Crystal  Case  Functional  Remark  Core-level Ru 3d5/2 binding energy (from the Fermi level, calibrated to one measured line) [eV]  Core-level Ru 3d5/2 binding-energy shift (relative to the substrate's own line) [eV]
bare Ru(0001)  surface Ru atom (bonded to H and 9 Ru; level with the adsorbate-free surface's top heavy atom) beside reacted RuCpEt(CO)2 (split into C8H10ORu (on Ru) and CO (on Ru)), coverage 0.99 per nm²  RPBE ΔSCF on r2SCAN+rVV10 geometries  its lab check passed, but had no case like this; other products may be lower  279.69  -0.30